crystal, symmetry, functional, formation energy referenced to the Ima2 phases of Cs2MgAsI and Cs2MgSbI [meV/atom]
Cs4Mg2SbAsI2, "P1, No. 1", PET-OMAD-S (machine-learned potential), -0.562